DFT results

formula  symmetry  method  elastic constant (C46) [GPa]
GaAl2P3  No. 9  r²SCAN  -15.0